Ni<sub>8</sub>B<sub>4</sub>H<sub>3</sub> (space group P-42m, tetragonal); a learned potential, which relaxed it where DFT didn't; MLFF-relaxed volume 7.35 Å3/atom; energy of formation from structural optimisation using only a machine-learning force field -0.139 eV atom⁻¹; ML-predicted energy above hull at the ML-relaxed geometry 93 meV/atom
NH<sub>4</sub>Cl<sub>5</sub> (space group Imm2, orthorhombic); r2SCAN+D4; calculated bandgap 2.88 eV
rubidium dysprosium zinc telluride (RbDyZnTe<sub>3</sub>) (space group Cmcm, orthorhombic); DFT-r2SCAN; volumetric mass density 5.51 g/cc; signed distance to the hull of all other phases (positive above) -3 meV/atom
B1 beryllium monoxide; DFT-PBE; volumetric mass density 3.43 g/cc; signed distance to the hull of all other phases (positive above) 485 meV/atom; cohesive energy (E<sub>coh</sub>) 5.68 eV atom⁻¹; vs lab value: BeO (hexagonal, P63mc): cohesive energy 6.07 eV per atom (atomization enthalpy at 298 K, thermochemical cycle); BeO (α, P63mc): density 3.01 g/cm³